Simulation summary

| compound | space group | theory | result |
|---|---|---|---|
| FeCo3 | No. 2 | DFT (r2SCAN) | PDOS(EF) of iron 3d orbitals per eV per atom of Fe 0.42; PDOS(EF) of cobalt 3d orbitals per eV per atom of Co 0.72 |
| Rb2SnTe3 | P-1 | r2SCAN+rVV10 | electron occupation of the 4p subshell per rubidium atom 6.0; occupied Rb 4p band centre relative to the VBM -10.71 eV; electron occupation of the 5s subshell per tin atom 1.3; occupied Sn 5s band centre relative to the VBM -7.53 eV; electron occupation of the 5p subshell per tin atom 2.3; electron occupation of the 5s subshell per tellurium atom 1.8 |
| SrHgCd2F8 | No. 47 | DFT (r2SCAN) | conduction-band effective mass along b 0.47 m₀; electron effective mass along a 0.49 m₀; effective electron mass in the c direction 0.59 m₀ |
| TaPt3 | No. 59 | DFT (r2SCAN) | reflectance (λ = 450 nm) 54 %; reflectance (λ = 550 nm) 52 %; reflectance (λ = 633 nm) 51 %; reflectance (λ = 650 nm) 51 % |